HISS gives Sc on Hf's site in monoclinic HfO2 (P21/c) (net spin 2 μB at charge +1 and 1 μB at charge 0) (remark: the same atoms are lower as another defect; such values missed their lab check) an effective phonon energy (charge +1, along the +1/0 configuration coordinate) of 31 meV, a relaxation energy (charge 0, from the geometry of charge +1) of 1.46 eV, a Huang Rhys factor (charge 0, from the geometry of charge +1) of 40, an effective phonon energy (charge 0, along the +1/0 configuration coordinate) of 33 meV and an emission width at 0 K (electron capture at charge +1) of 0.55 eV.
DFT-r2SCAN predicts that interstitial N in β-Si3N4 (P63/m) (net spin 1 μB at charge 0 and 0 μB at charge -1, in a metastable form at charge 0) (remark: such values missed their lab check) has an effective phonon energy (charge 0, along the 0/-1 configuration coordinate) of 44 meV, a relaxation energy (charge -1, from the geometry of charge 0) of 1.56 eV, a Huang Rhys factor (charge -1, from the geometry of charge 0) of 30, an effective phonon energy (charge -1, along the 0/-1 configuration coordinate) of 48 meV and an emission width at 0 K (electron capture at charge 0) of 0.68 eV.